Q: What does HSE06+D3 give for Sn₂P₂Se₆ [R-3]?
A: The magnetic moment is 0.00 Bohr magnetons per atom.

Q: What does PBE give for CrPS [P2₁3]?
A: The magnetic moment is 1.00 Bohr magnetons per atom.

Q: What does PBE give for tetragonal TiRh?
A: The magnetic moment is 0.00 Bohr magnetons per atom.

Q: What does r²SCAN give for Cs₃Fe₈As₈ [P4/mmm]?
A: The magnetic moment is 0.00 Bohr magnetons per atom.

Task: estimate the r²SCAN result for LiRuWO₆ [P-31c].
Answer: magnetic moment 0.00 Bohr magnetons per atom

Q: What does r2SCAN+rVV10 give for Bi₂GaTe₂Br₅ [P-1]?
A: The magnetic moment is 0.00 Bohr magnetons per atom.

Task: estimate the r²SCAN result for KFe3CrO7 [P3].
Answer: magnetic moment 0.00 Bohr magnetons per atom

Q: What does r²SCAN give for thortveitite-type Mg2As2O7 [C2/m]?
A: The magnetic moment is 0.00 Bohr magnetons per atom.